First-principles data

crystal & case & theory & remark & result \\
\hline
vacuum-separated HfO$_{2}$ (011) slab containing 12 cation planes and constructed from the non-centrosymmetric orthorhombic structure (space group Pca2_1) & P$_{s}$ along c, 1 × (F⁻ adsorbed on the + face, F replacing O on the − face) per cell of area 37 Å² & r2SCAN+rVV10 & not checked against measurements & mean QTAIM charge of the cations in cation plane 1 from the surface at the positive end of the polarization 2.63 e; mean QTAIM charge of the cations in cation plane 2 from the surface at the positive end of the polarization 2.64 e; mean QTAIM charge of the cations in cation plane 3 from the surface at the positive end of the polarization 2.66 e; mean QTAIM charge of the cations in cation plane 4 from the surface at the positive end of the polarization 2.66 e; mean QTAIM charge of the cations in cation plane 5 from the surface at the positive end of the polarization 2.66 e; mean QTAIM charge of the cations in cation plane 6 from the surface at the positive end of the polarization 2.66 e \\
freestanding Hf$_{0.5}$Zr$_{0.5}$O$_{2}$ membrane with (112) faces and 8 cation layers, derived from the tetragonal P42/nmc polymorph & indexed using lattice parameters 3.6, 3.6 and 5.2 Å, alternating planes of hafnium and zirconium, uptake of 3 NH$_{3}$ per 37 Å² cell on each face & r2SCAN+rVV10 & not checked against measurements; it may have no barrier to the lower form; only metastable & average cation Bader charge in cation layer 1 from the surface (averaged over both surfaces) 2.62 e; average cation Bader charge in cation layer 2 from the surface (averaged over both surfaces) 2.68 e; average cation Bader charge in cation layer 3 from the surface (averaged over both surfaces) 2.68 e; average cation Bader charge in cation layer 4 from the surface (averaged over both surfaces) 2.68 e \\
vacuum-separated ZrO$_{2}$ (101) slab containing 8 cation planes and constructed from the non-centrosymmetric orthorhombic structure (space group Pca2_1) & polar axis ∥ c, double-sided H$_{2}$O adsorption at 4 per 37 Å² per face & r2SCAN+rVV10 & not checked against measurements; it may have no barrier to the lower form; only metastable & mean QTAIM charge of the cations in cation plane 1 from the surface at the positive end of the polarization 2.71 e; mean QTAIM charge of the cations in cation plane 2 from the surface at the positive end of the polarization 2.68 e; mean QTAIM charge of the cations in cation plane 3 from the surface at the positive end of the polarization 2.68 e; mean QTAIM charge of the cations in cation plane 4 from the surface at the positive end of the polarization 2.68 e; mean QTAIM charge of the cations in cation plane 5 from the surface at the positive end of the polarization 2.69 e; mean QTAIM charge of the cations in cation plane 6 from the surface at the positive end of the polarization 2.68 e \\